{"compound": "W-Al compound WAl", "space_group": "No. 129", "method": "OFR2", "theoretical band gap [eV]": 0.00}
{"compound": "CaS2", "space_group": "Immm", "method": "LC-ωPBE", "V/N [Å³/atom]": 23.4}
{"compound": "Al-Ni-Cu compound AlNiCu₄", "space_group": "No. 123", "method": "HSE06", "lowest zone-centre optic mode frequency (negative when imaginary) [cm^-1]": 119.0}
{"compound": "ordered Cs₀.₂₅Rb₀.₂₅K₀.₅I", "space_group": "No. 10", "system": "at 1 GPa", "method": "HSE06+BSE", "refractive index at λ = 589 nm from the Bethe–Salpeter equation": 1.944}